Simulation summary

orthorhombic SnSiO4 [Cmcm, no. 63] | DD-r2SCANH with spin-orbit coupling | calculated band gap 5.41 eV
hexagonal NaGaSnN2 [P63mc, no. 186] | HSE | calculated band gap 1.91 eV